Simulation summary

Crystal  System  Theory  Remark  Result
HI coadsorbed with acac on Rh(111) (acac preadsorbed at 1.9 nm⁻²)  1.57 nm² cell, acac: acetylacetonate  RPBE//rev-vdW-DF2  the same calculation in rev-vdW-DF2 missed its lab check on clean surfaces; an adsorbed state may be short-lived; the clean surface's cell may differ in width  shift in adsorption energy vs. the clean surface (positive if weaker) 0.30 eV
β-Si₃N₄(0001) covered with NH₂ (6.0 nm⁻²) and NH (6.0 nm⁻²)  band of the bend of NH bonded to two Si (the higher in wavenumber of 2 such; one mode per cell) at the reacting site after the step Ru(chd)(CO)3 → Ru(chd)(CO)2* + CO (chd = 1,3-cyclohexadiene), lateral cell size 1.5 nm²  r²SCAN+rVV10  not checked against measurements; the product may have lower forms  infrared intensity per cell for polarization perpendicular to the surface 7.6 km/mol
monoclinic HfO₂(001) after amination, with bridge-bonded NH₂ at 3.8 nm⁻² and bridge-bonded OH at 3.8 nm⁻²  O atom (bonded to C, and to Hf of the surface; accepting an H bond from O) of intact adsorbed acetylacetone (enol), coverage 0.95 × 10¹⁴ cm⁻²  HSE06 ΔSCF on r²SCAN+rVV10 geometries  its lab check passed, but had no case like this; the surface is metastable, as it has a lower form; at best metastable, as a reacted form is lower  O 1s BE (vs. E_vac of the adsorbate-free surface, one-point calibration to experiment) 536.85 eV; ΔBE(O 1s) vs. the substrate peak 2.15 eV
heavily carbon-doped InAlP₂ (P-4m2) with 12.5% aluminum-site substitution (1.4×10²¹ cm⁻³)  ordered alloy host, neutral dopants in a periodic supercell, lattice fixed at undoped r2SCAN values, Cs site, without spin-orbit coupling  TASK on r²SCAN geometries  not checked against measurements; another form is close in energy, and other methods may prefer it; the valence band edge is ill-defined  calculated mean energy of the majority-spin C p level in the gap relative to the VBM 0.63 eV; calculated bottom of the majority-spin C p level in the gap above the valence band edge 0.51 eV; calculated top of the majority-spin-channel C p defect band in the gap, referenced to the VBM 0.74 eV; occupation of the majority-spin C-p level between the VBM and CBM 100 %; C projection of the majority-spin C p-like in-gap band 31 %
gaseous MoCpBr2  name: dibromo(cyclopentadienyl)molybdenum  G0W0@ωB97X-D3(BJ)//ωB97X-D3(BJ)  not checked against measurements  ionisation energy of occupied level 7, counted from the highest, degenerate levels grouped 10.3 eV; ionisation energy of occupied level 8, counted from the highest, degenerate levels grouped 10.3 eV; ionisation energy of occupied level 9, counted from the highest, degenerate levels grouped 10.5 eV; ionisation energy of occupied level 10, counted from the highest, degenerate levels grouped 10.7 eV; ionisation energy of occupied level 11, counted from the highest, degenerate levels grouped 10.8 eV; ionisation energy of occupied level 12, counted from the highest, degenerate levels grouped 11.1 eV
Mo(110)–monoclinic HfO₂(010)–Mo(110) junction with O added at an areal density of 5.6 nm⁻²  O atom (bonded to 2 Hf at 2.02 to 2.06 Å and 1 Mg at 2.06 Å; bonded to the added Mg; 4.5 Å into the monoclinic HfO2(010) from the electrode's outer plane) at Mg on Hf's site (3.2 Å into the monoclinic HfO2(010) from the electrode's outer plane) in a stack  DFT (r2SCAN)  one small model of the interface  Bader atomic charge QB(O) in the electronic ground state -1.39 e; core-hole-induced increase in on-site electron occupation for bands within about 1 eV of EF 0.00
monoclinic HfO2(001) on amorphous SiO2  Hf atom (bonded to 6 O at 2.04 to 2.17 Å; 2.1 Å from the defect's centre; 1.6 Å into the monoclinic HfO2 from the interface) at an O vacancy (charge +2; 0.7 Å into the monoclinic HfO2 from the interface) in a stack  hybrid DFT (HSE06)  one small model of the interface  Hf IAO charge (ground state) 1.58 e
bixbyite O₃Y₂  (Si_Y + Si_Y) complex, charge +1, spin 1/2, on the Y site with 6 O at a mean 2.28 Å and the Y site with 6 O at a mean 2.28 Å, about C1 symmetry, nucleus: O with 4 Y at 2.20 to 2.33 Å, 3.99 Å from the atom with the most spin  r²SCAN on HSE06 geometries  this charge is never the stable one  ¹⁷O CQ -0.73 MHz; ∫(ρ↑ − ρ↓) dV over the atom's Voronoi cell 0.054 electrons
c-Si  (As_Si + As_Si) complex, N↑ − N↓ equivalent to 0 μB at q = +2 and 1 μB at q = +1  DFT (r2SCAN)  the pair isn't bound at some charges; such barriers missed their lab check, and real ones can be far lower  Marcus barrier for electron capture in charge state +2 0.20 eV; hole capture barrier from Marcus theory (initial charge state +1) 0.01 eV
a-Ga-Zn-O (cation ratio Ga:Zn = 1:1)  O atom (bonded to 2 Ga and 1 Zn; 2.64 Å from the defect) at interstitial H (charge +1; as a hydroxyl; nearest metals Zn at 2.3 Å, Zn at 2.3 Å, Ga at 2.4 Å, Zn at 2.5 Å and Ga at 3.0 Å)  HSE06 on r²SCAN geometries  such values missed their lab check; a learned potential made the glass  NQCC C_Q for ¹⁷O 5.01 MHz
bare (110)-oriented rutile SnO₂ surface  etch step CHF3(g) → CF2 (near the surface, with no covalent bond to it) + F (on 1 Sn) + H (on 1 O) (CHF3 breaking its C-F bond), periodic slab with a lateral area of 1.29 nm²  r²SCAN+rVV10  other bonds change too; sensitive to the slab's thickness  Δμz per cell (TS − initial surface, z pointing out of the surface) 0.25 e Å
C₂H₅-precovered Ru(0001) (5.9 C₂H₅ per nm²) with adsorbed CH₃O  simulation cell of 1.02 nm² in the surface plane  rev-vdW-DF2  -  shortest O–Ru bond length between adsorbate and surface 2.14 Å; C–H bond length in the adsorbate 1.10 Å; C–O bond length in the adsorbate 1.42 Å
thermal ALD of CoSi2 on Si-terminated CoSi2(111) from Co(tmeda)Cl2, then Si2Cl6, then H2  doses: 10 Pa for 2 s then 100 Pa for 10 s then 100 Pa for 10 s, with 5 s purges, tmeda: tetramethylethylenediamine  a mean-field microkinetic model on RPBE//rev-vdW-DF2 (worse than guessing on published processes)  this model missed its lab check; growth from the precursor alone may be false; the precursor already loosens a ligand as it lands; the model has no sink for the precursor's carbon, so any that stays limits growth; some by-products' volatility is assumed; saturation is unsure, as dense layers rebuild the surface; self-limited growth, off the film's composition  net areal density of Co atoms added per cycle at 200 °C 0.30 atoms/nm²; net areal density of Si atoms added per cycle at 200 °C 0.00 atoms/nm²; net areal density of Co atoms added per cycle at 300 °C 0.36 atoms/nm²; net areal density of Si atoms added per cycle at 300 °C 0.00 atoms/nm²; net areal density of Co atoms added per cycle at 400 °C 0.33 atoms/nm²
H:Si₀.₅Ge₀.₅(100)-2×1 with one terminal H on each of the two atoms of every dimer  recoil ejection of H from the surface, hydrogen at a depth of 0.08 Å from the slab's highest atom, attached through 1 H–Si bond, recoiling perpendicularly outward, 0 K, 1.22 nm² cell  r²SCAN molecular dynamics  not checked against measurements  Eth for recoil ejection 3.61 eV; recoil threshold in units of the frozen-atom removal energy 1.03
a-In-Zn-O (cation ratio In:Zn = 1:5)  Zn atom (neighbours O at 1.93, 2.02 and 2.02 Å; H at 1.67 Å; nearest metal Zn at 2.70 Å; 1.67 Å from the defect) at an O vacancy holding one H (charge 0; as H on metal; the missing O was bonded to 2 In and 1 Zn; nearest metals Zn at 2.0 Å, In at 2.1 Å, In at 2.6 Å, Zn at 2.8 Å and Zn at 3.0 Å)  DFT (r2SCAN)  a learned potential made the glass; it may ionize in a larger cell; this form is never the stable one in HSE06  spin-up minus spin-down s-electron count in the atomic PAW sphere 0.020 electrons; p-projected spin density integrated over the atomic PAW sphere 0.023 electrons; net spin of d character in the atom's projector augmented-wave sphere 0.006 electrons
gallium substituting for aluminum near the interface of amorphous Al₂O₃ on amorphous In₃GaZn₂O₈  d = 4.4 Å from interface 2 into a-Al₂O₃, local coordination 5 × O  hybrid DFT (HSE06)  one site in one model  net spin magnetic moment in charge state 0 0.00 μ_B; shortest bond distance from the Ga atom, to a neighbouring O, charge state 0 1.850 Å; IAO-based partial atomic charge on Ga at total charge 0 1.17 e
gaseous BMe2(NC4H8)  name: dimethyl(pyrrolidino)borane  CCSD(T)//ωB97X-D3(BJ)  not checked against measurements  adiabatic ionization energy (AIE) 8.30 eV
an O vacancy near the interface of Al2O3 on In0.5Ga0.5As(110)  2.5 Å into the amorphous Al2O3 from interface 2, the lower (110) face of In0.5Ga0.5As against Al2O3, at a site bonded to 3 Al  HISS  one site in one model; shallow levels aren't counted; includes a wider rearrangement of the stack; a lower structure may be missing  most stable defect charge state with the Fermi energy at the valence-band maximum of In₀.₅Ga₀.₅As 2 e; equilibrium charge state with EF at the conduction band edge of In₀.₅Ga₀.₅As 0.00 e
exit-channel complex of the protolysis Rh(CH₂CHCH₂)₃(g) + PH₃(g) → Rh(CH₂CHCH₂)₂(PH₂)(g) + CH₃CHCH₂(g)  spin multiplicity 1  ωB97X-D3(BJ)  -  entropy change from the isolated reactants at 298 K and 1 bar -155.6 J/(mol K); overall charge on the first reactant's atoms by Hirshfeld (stockholder) partitioning 0.19 e
non-crystalline InGaZnO₄ formed by cooling at 270 kelvin per picosecond  O atom (neighbours Ga at 1.92 Å (which has 4 O), Zn at 1.96 Å (4 O), Zn at 2.07 Å (4 O), Zn at 2.08 Å (4 O); 2.9 Å from the defect) at an O vacancy (charge +2; the missing O was bonded to 2 In and 2 Zn; nearest metals In at 2.4 Å, Zn at 2.4 Å, In at 2.4 Å, Zn at 2.5 Å and Zn at 3.2 Å), 1 eV broadening, energies calibrated against the measured ZnO peak  r²SCAN with a full core hole  such values missed their lab check; a learned potential made the glass  O K-edge absorption onset at a cross section of 0.25 Mb 532.57 eV; E_centroid (O K-edge XAS, 528–548 eV) 538.22 eV; energy position E_max of the only O K-edge XAS maximum 534.9 eV
glassy Al₂SiO₅  reaction Si-O + H2 → Si-H + H-O of one molecule with one Si-O bond, attack on Si with 4 O ligands, at one bond of length 1.57 Å selected for a low TS, leaving O attached to 1 Si and 1 Al at 121° relative to the bond  transition-state theory on r²SCAN+rVV10  not checked against measurements; a learned potential made the glass; other bonds change too; the attacked bond doesn't fully break; no tunnelling or back reaction  pre-exponential factor including the ZPE term at 25 °C (log10 of the value in s⁻¹) 12.4; pre-exponential factor including the ZPE term at 400 °C (log10 of the value in s⁻¹) 12.2; pre-exponential factor including the ZPE term at 900 °C (log10 of the value in s⁻¹) 12.1
amorphous WO3  reaction W-O + HCl → W-Cl + H-O of one molecule with one W-O bond, at one 1.81 Å bond picked as typical, with the attacked W bonded to 4 O, and the leaving O to 2 W at an angle of 124° to the bond  transition-state theory on r²SCAN+rVV10  not checked against measurements; a learned potential made the glass; its cells are open ones, with large voids; the search is unsure in glasses with a metal; the attacked bond doesn't fully break; no tunnelling or back reaction  log10 of the first-order rate constant in s⁻¹ at 400 °C for a molecule adjacent to the bond 4.5; common logarithm of the rate per bond in s⁻¹ at sorption equilibrium with 1 bar of gas at 400 °C 1.6; log10 of the first-order rate constant in s⁻¹ at 900 °C for a molecule adjacent to the bond 7.6; common logarithm of the rate per bond in s⁻¹ at sorption equilibrium with 1 bar of gas at 900 °C 3.4
sapphire (Al₂O₃)  Rh_Al defect, charge -2, spin 1, about C3 symmetry, nucleus: O with 3 Al at 1.76 to 1.88 Å and 1 Rh at 2.13 Å, 2.13 Å from the atom with the most spin, mean of 3 alike  hybrid DFT (HSE06)  -  p-projected spin magnetization within the atom's PAW sphere 0.037 electrons
the aqueous cleavage of the Si-O bond of Si(OH)2-O in the ring Si(OH)2O(SiH2O)2 (a cluster model of strained SiO2) by HF with H3PO4  3 further explicit waters, etchant at 1 mol/L, its parts already together, associative path  r²SCAN-D4/SMD//B3LYP-D4  this method missed its lab check; the change with temperature is unreliable  log10 of the per-bond transition state theory rate in s⁻¹ at 80 °C with 1 M preformed etchant complex 4.3; log10 of the per-bond transition state theory rate in s⁻¹ at 160 °C with 1 M preformed etchant complex 3.9